Calculated properties

- trigonal ScHgCsF6 (P312): DFT-r2SCAN Sc–F nearest-neighbor distance 2.03 angstrom, Hg–F nearest-neighbor distance 2.31 angstrom, Cs–F nearest-neighbor distance 3.03 angstrom
- orthorhombic BiLa4Te3 (Cmmm): r²SCAN+rVV10 reflectivity (450 nm) 28 %, reflectivity (550 nm) 23 %, reflectivity (633 nm) 24 %, reflectivity (650 nm) 23 %
- tetragonal Sn2PdBaSi (I4mm): DFT-r2SCAN volume-specific absorption cross-section σ_abs/V of a small sphere in H₂O (400–700 nm) 13 μm²/μm³, volume-specific absorption cross-section σ_abs/V of a small sphere in H₂O (700–1350 nm) 6.6 μm²/μm³
- CsCeSnSe3 (P21/m): r²SCAN+rVV10 shifted to the HSE06 gap principal refractive index at 589 nm (axis inclined 9° to c) 2.32, refractive index at 589 nm nearly normal to the bc plane 2.56, b-axis refractive index at 589 nm 2.85
- rhombohedral Ca7SeCl12 (R-3): r²SCAN+rVV10 shifted to the HSE06 gap absorption threshold for vertical transitions at α = 1 μm⁻¹ 5.81 eV, calculated offset of the absorption onset above the band gap 0.03 eV, absorption threshold for vertical transitions at α = 10 μm⁻¹ 5.96 eV, absorption coefficient at 589 nm from direct transitions 0.00 per μm, ideal PCE at 0.5 μm absorber thickness (direct transitions only) 0.0 %
- monoclinic Pt2PdB2 (Cc): DFT-r2SCAN rigidity modulus 74.4 GPa, tensile modulus 201 GPa, lateral contraction ratio ν 0.35, ρ 14.1 g cm⁻³, modulus of hydrostatic compression 225 GPa, universal anisotropy factor AU 1.2
- monoclinic La6Ge2Bi3Te (C2/m): r²SCAN+rVV10 Vzz(Te) -1.58 ×10²¹ V/m², asymmetry parameter of the electric field gradient at Te 0.52
- tetragonal Pd4ScBa2Sb3 (P-4m2): DFT-r2SCAN Pd–Sb nearest-neighbor distance 2.71 angstrom, Sc–Pd nearest-neighbor distance 2.74 angstrom, Ba–Pd nearest-neighbor distance 3.52 angstrom
- tetragonal AlZnRh2Co2Ti2 (P-4m2): DFT-r2SCAN bulk modulus K 186 GPa
- tetragonal Ga6FeLa (P4/mmm): DFT-r2SCAN electronic density of states at the Fermi level N(EF) 0.34 per eV per atom
- tetragonal PtIrFeNb (I-4m2): DFT-r2SCAN Nb spin moment magnitude (with SOC) 0.24 μB, Fe spin moment magnitude (with SOC) 2.99 μB, Ir spin moment magnitude (with SOC) 0.20 μB, total spin magnetic moment with spin-orbit coupling 2.82 μB per formula unit
- rhombohedral NdRbTe2 (R-3m): r²SCAN+rVV10 Vzz(Rb) -2.83 ×10²¹ V/m², asymmetry parameter of the electric field gradient at Rb 0.00, magnitude of e²qQ/h at the Rb site 9.14 MHz, highest NQR transition frequency for Rb 4.57 MHz, Vzz(Te) -0.084 ×10²¹ V/m², asymmetry parameter of the electric field gradient at Te 0.00
- trigonal NdCaTlCl6 (P-31c): r²SCAN+rVV10 (remark: 4f levels left out) energy above the ground-state hull 72 meV/atom, ρ 3.46 g cm⁻³, formation enthalpy with spin-orbit coupling -2.355 eV per atom
- Zr6Ti12O (R-3m): DFT-r2SCAN Fermi-level DOS projected onto Zr 4d orbitals (per eV per Zr atom) 0.72, Fermi-level DOS projected onto Ti 3d orbitals (per eV per Ti atom) 0.89, Fermi-level DOS projected onto O 2p orbitals (per eV per O atom) 0.017
- LaY2S4 (Cmcm): DFT-r2SCAN interband ε2 at 3 eV 0.33, interband ε2 at 5 eV 7.2
- Li4FeRuO6 (C2): r²SCAN+U Ru–O nearest-neighbor distance 1.95 angstrom, Fe–O nearest-neighbor distance 2.01 angstrom, Li–O nearest-neighbor distance 2.05 angstrom
- monoclinic InTl2CsCl4 (P2/m): r²SCAN+rVV10 energy spacing of the two uppermost valence bands 0.80 eV
- hexagonal Pd6YSi4 (P-6m2): DFT-r2SCAN electronic density of states at the Fermi level N(EF) 0.37 per eV per atom
- monoclinic Hf2ZnNaF11 (C2/m): DFT-r2SCAN ρ 5.17 g cm⁻³
- Tl3IrCl6 (P21/c): r²SCAN+rVV10 Cl 3p-band center vs. VBM (occupied states) -3.22 eV
- Y6Cu2Ga (Immm): DFT-r2SCAN net magnetic moment μ 0.0 μB/atom
- orthorhombic Ir5RhTa6 (Immm), 193Ir Mössbauer spectrum: DFT-r2SCAN mean isomer shift δ with respect to metallic iridium 0.97 mm/s
- monoclinic K2SbF5 (P2_1/c): DFT-r2SCAN electron effective mass me* along the b direction 1.1 m_0, electron effective mass along a direction 6° from the reciprocal axis c* 2.2 m_0, electron mass 6° off the a-axis 2.8 m_0
- rhombohedral ThCoF6 (R-3): r²SCAN+U energy above the ground-state hull 98 meV/atom, ρ 5.25 g cm⁻³, formation enthalpy with spin-orbit coupling -3.574 eV per atom
- monoclinic ScCuRbCl6 (C2): r²SCAN+rVV10 me* at 3° from [101] 7.3 m_0, electron effective mass me* along the b direction 8.9 m_0, effective mass of electrons in the [10−1] direction 23 m_0
- cubic Cr3P (Pm-3n): DFT-r2SCAN (remark: With all its spins parallel, the crystal lies 0.16 meV per spin above this order in r2SCAN, which is far less than in the model. So its spins don't follow the model, and none of these values can be relied on) ⟨μ_spin(Cr)⟩ including induced moments 0.28 μB
- tetragonal InO (I4/mmm): DFT-r2SCAN mean Bader atomic volume of indium 21.2 Å3, mean Bader atomic volume of oxygen 14.9 Å3
- VMoN2 (P63/mmc): DFT-r2SCAN mean Bader effective charge QB of V 1.50 e, mean Bader effective charge QB of Mo 1.54 e, mean Bader effective charge QB of N -1.52 e
- trigonal Sr2H3Cl (P-3m1): DFT-r2SCAN mean Bader effective charge QB of Sr 1.52 e, mean Bader effective charge QB of H -0.73 e, mean Bader effective charge QB of Cl -0.85 e
- triclinic C24H28B2CaN16O2 (P-1): r²SCAN+rVV10 mean Bader atomic volume of calcium 12.5 Å3, mean Bader atomic volume of boron 1.4 Å3, mean Bader atomic volume of carbon 10.3 Å3, mean Bader atomic volume of oxygen 20.4 Å3, mean Bader atomic volume of nitrogen 14.2 Å3, mean Bader atomic volume of hydrogen 5.8 Å3
- monoclinic Ni3Sc3Si (C2/m): DFT-r2SCAN interband ε2 at 3 eV 12, interband ε2 at 5 eV 6.3
- rhombohedral Pd4Yb3 (R-3): DFT-r2SCAN enthalpy of formation -0.8 eV per atom